YPd5Al2 (I4/mmm) by r2SCAN meta-GGA -> plasma frequency 4.10 eV, rms Fermi velocity 6.62 ×10⁵ m/s, resistivity times mean free path 20.9 ×10⁻¹⁶ Ω m², lowest plasma frequency 3.20 eV, highest plasma frequency 4.48 eV, resistivity times mean free path along best axis 17.4 ×10⁻¹⁶ Ω m²
Sc8GeAs3Se4 (R-3m) by r2SCAN meta-GGA -> plasma frequency 4.18 eV, rms Fermi velocity 6.40 ×10⁵ m/s, resistivity times mean free path 18.4 ×10⁻¹⁶ Ω m², lowest plasma frequency 3.96 eV, highest plasma frequency 4.29 eV, resistivity times mean free path along best axis 17.9 ×10⁻¹⁶ Ω m²
Zr6ZnO (P-1) by r2SCAN meta-GGA -> plasma frequency 2.35 eV, rms Fermi velocity 2.63 ×10⁵ m/s, resistivity times mean free path 25.1 ×10⁻¹⁶ Ω m², lowest plasma frequency 2.02 eV, highest plasma frequency 2.55 eV, resistivity times mean free path along best axis 21.4 ×10⁻¹⁶ Ω m²
Sr2ScPt4Ge3 (P-4m2) by r2SCAN meta-GGA -> plasma frequency 3.59 eV, rms Fermi velocity 4.99 ×10⁵ m/s, resistivity times mean free path 19.5 ×10⁻¹⁶ Ω m², lowest plasma frequency 2.66 eV, highest plasma frequency 3.98 eV, resistivity times mean free path along best axis 15.8 ×10⁻¹⁶ Ω m²
NiAuZn (P21/m) by r2SCAN meta-GGA -> plasma frequency 5.56 eV, rms Fermi velocity 6.08 ×10⁵ m/s, resistivity times mean free path 10.4 ×10⁻¹⁶ Ω m², lowest plasma frequency 5.20 eV, highest plasma frequency 6.02 eV, resistivity times mean free path along best axis 9.08 ×10⁻¹⁶ Ω m²
Y3Ni4Ge4 (Immm) by r2SCAN meta-GGA -> plasma frequency 2.61 eV, rms Fermi velocity 2.93 ×10⁵ m/s, resistivity times mean free path 23.1 ×10⁻¹⁶ Ω m², lowest plasma frequency 2.31 eV, highest plasma frequency 3.02 eV, resistivity times mean free path along best axis 18.2 ×10⁻¹⁶ Ω m²
C15 NbCo2 (Fd-3m) by r2SCAN meta-GGA -> plasma frequency 3.32 eV, rms Fermi velocity 2.89 ×10⁵ m/s, resistivity times mean free path 14.0 ×10⁻¹⁶ Ω m², spin polarisation of current 20 %
Ti3ZnAl (Cmcm) by r2SCAN meta-GGA -> plasma frequency 3.59 eV, rms Fermi velocity 4.21 ×10⁵ m/s, resistivity times mean free path 18.2 ×10⁻¹⁶ Ω m², lowest plasma frequency 1.59 eV, highest plasma frequency 4.28 eV, resistivity times mean free path along best axis 13.0 ×10⁻¹⁶ Ω m²
La3HfSb5 (P63/mcm) by r2SCAN+rVV10 -> plasma frequency 3.00 eV, rms Fermi velocity 5.76 ×10⁵ m/s, resistivity times mean free path 39.9 ×10⁻¹⁶ Ω m², lowest plasma frequency 1.60 eV, highest plasma frequency 4.67 eV, resistivity times mean free path along best axis 20.0 ×10⁻¹⁶ Ω m²
U2PtSi2 (C2/m) by r2SCAN meta-GGA -> plasma frequency 1.38 eV, rms Fermi velocity 1.29 ×10⁵ m/s, resistivity times mean free path 36.4 ×10⁻¹⁶ Ω m², lowest plasma frequency 1.28 eV, highest plasma frequency 1.50 eV, resistivity times mean free path along best axis 31.7 ×10⁻¹⁶ Ω m²
Fe2WSi (P4/mmm) by r2SCAN meta-GGA -> plasma frequency 3.71 eV, rms Fermi velocity 5.09 ×10⁵ m/s, resistivity times mean free path 18.8 ×10⁻¹⁶ Ω m², lowest plasma frequency 2.74 eV, highest plasma frequency 4.11 eV, resistivity times mean free path along best axis 15.6 ×10⁻¹⁶ Ω m²
LiCuNpO4 (Imma) by r2SCAN+U -> plasma frequency 0.20 eV, rms Fermi velocity 0.95 ×10⁵ m/s, lowest plasma frequency 0.16 eV, highest plasma frequency 0.26 eV, resistivity times mean free path along best axis 823 ×10⁻¹⁶ Ω m², spin polarisation of current 98 %